First-principles data

At the r2SCAN+rVV10 level, amorphous Si60B22Al18 oxide (remark: a learned potential made the glass) shows a mass density of 2.181 g/cm³, a Young's modulus E of 56.6 GPa, an average coordination number of the cations of 3.78, an average bond distance of 1.598 Å and an energy of formation of -2.89 eV/atom.
According to r2SCAN with HSE06's shift, a-B28.7Ca14.1O57.2 (remark: a learned potential made the glass) has a computed optical band gap (Tauc) of 6.89 eV and a refractive index (633 nm) of 1.626.
At the a learned potential level, amorphous Ge31Ga13Se42.6Te13.4 shows a mass density of 4.781 g/cm³, a number density of 34.97 atoms/nm³ and a mean coordination number (MCN) of 3.031.
At the r2SCAN with HSE06's shift level, a-SnGeSbTe (atomic ratio Sn:Ge:Sb:Te = 14:18:27:41) (remark: a learned potential made the glass) shows a refractive index (1550 nm) of 5.313.
According to r2SCAN with HSE06's shift, a-SiB:H (40 at.% Si, 15 at.% B and 45 at.% H, ρ = 2.130 g/cm³) (remark: a learned potential made the glass; this method failed a lab check: refractive index) has a refractive index (633 nm) of 3.372.
According to DFT (r2SCAN), a-Y–Hf–O–N (24.4 at.% Y, 16.3 at.% Hf, 39.8 at.% O and 19.6 at.% N) (remark: a learned potential made the glass) has a low-frequency dielectric constant of 23.1.
At the DFT (r2SCAN) level, a-Zr–Hf–Al–O–N (15.1 at.% Zr, 11.8 at.% Hf, 9.9 at.% Al, 52.5 at.% O and 10.7 at.% N) (remark: a learned potential made the glass) shows a low-frequency dielectric constant of 21.3.
At the r2SCAN with HSE06's shift level, amorphous Ge16Se54S30 (remark: a learned potential made the glass) shows a refractive index (1550 nm) of 2.286.
At the r2SCAN+rVV10 level, a-AsSbSe (atomic ratio As:Sb:Se = 9:19:72) (remark: a learned potential made the glass) shows a mass density of 4.789 g/cm³, a Young's modulus E of 17.2 GPa, an average bond distance of 2.527 Å and an energy of formation of -0.0594 eV/atom.
At the r2SCAN with HSE06's shift level, a-Si–Al–Hf–O–N (14.6 at.% Si, 11.3 at.% Al, 10.6 at.% Hf, 55.2 at.% O and 8.2 at.% N) (remark: a learned potential made the glass) shows a computed optical band gap (Tauc) of 4.95 eV and a refractive index (633 nm) of 1.805.
At the r2SCAN+rVV10 level, a-Si22.1Ge9.5Na3.5O64.9 (remark: a learned potential made the glass) shows a mass density of 2.746 g/cm³, a Young's modulus E of 63.2 GPa, an average coordination number of the cations of 4.20, an average bond distance of 1.770 Å and an energy of formation of -2.58 eV/atom.
According to r2SCAN+rVV10, amorphous Zr58Nb26Al16 oxide (remark: a learned potential made the glass) has a mass density of 4.988 g/cm³, a Young's modulus E of 121 GPa, an average coordination number of the cations of 6.05, an average bond distance of 2.057 Å and an energy of formation of -3.36 eV/atom.
At the r2SCAN with HSE06's shift level, a-Ta22.2Ti4.1Hf3.3O70.4 (remark: a learned potential made the glass) shows a computed optical band gap (Tauc) of 4.52 eV and a refractive index (633 nm) of 2.153.
At the DFT (r2SCAN) level, amorphous hafnia (remark: a learned potential made the glass) shows a low-frequency dielectric constant of 20.1.
According to r2SCAN+rVV10, a-Ta10.8Hf9.5Lu9.5Y4.1O66.2 (remark: a learned potential made the glass) has a mass density of 8.482 g/cm³, a Young's modulus E of 120 GPa, an average coordination number of the cations of 6.18, an average bond distance of 2.129 Å and an energy of formation of -3.53 eV/atom.
According to r2SCAN+rVV10, amorphous In56Sn44 oxide (remark: a learned potential made the glass) has a mass density of 6.706 g/cm³, a Young's modulus E of 120 GPa, an average coordination number of the cations of 5.78, an average bond distance of 2.118 Å and an energy of formation of -1.78 eV/atom.
At the r2SCAN+rVV10 level, a-Al–Sr–O–N (37.8 at.% Al, 5.7 at.% Sr, 44.6 at.% O and 11.9 at.% N) (remark: a learned potential made the glass) shows a mass density of 3.307 g/cm³, a Young's modulus E of 137 GPa, an average coordination number of the cations of 4.60, an average bond distance of 1.982 Å and an energy of formation of -2.80 eV/atom.
According to r2SCAN+rVV10, a-Si22.1P5.2Ti5.2O67.5 (remark: a learned potential made the glass) has a mass density of 2.400 g/cm³, a Young's modulus E of 64.0 GPa, an average coordination number of the cations of 4.12, an average bond distance of 1.650 Å and an energy of formation of -2.88 eV/atom.
At the r2SCAN with HSE06's shift level, a-Si–Mg–O–N (32 at.% Si, 2.8 at.% Mg, 61.9 at.% O and 3.3 at.% N) (remark: a learned potential made the glass) shows a computed optical band gap (Tauc) of 6.92 eV and a refractive index (633 nm) of 1.505.
At the r2SCAN+D3 level, a-AsTeSe (atomic ratio As:Te:Se = 59:7.8:33.2) (remark: a learned potential made the glass) shows a ΔEf of 0.0446 eV/atom.
According to r2SCAN+rVV10, a-Hf17.8Ta9.5Si4.4O68.3 (remark: a learned potential made the glass) has a mass density of 7.855 g/cm³, a Young's modulus E of 117 GPa, an average coordination number of the cations of 5.87, an average bond distance of 2.022 Å and an energy of formation of -3.38 eV/atom.
At the r2SCAN+rVV10 level, a-Al22Si13.5Na3.1O61.5 (remark: a learned potential made the glass) shows a mass density of 2.715 g/cm³, a Young's modulus E of 100 GPa, an average coordination number of the cations of 4.38, an average bond distance of 1.824 Å and an energy of formation of -3.06 eV/atom.
According to r2SCAN with HSE06's shift, a-GeSe (atomic ratio Ge:Se = 39:61) (remark: a learned potential made the glass) has a refractive index (1550 nm) of 2.813.
According to r2SCAN with HSE06's shift, a-SbTeSe (atomic ratio Sb:Te:Se = 48:29:23) (remark: a learned potential made the glass) has a refractive index (1550 nm) of 4.707.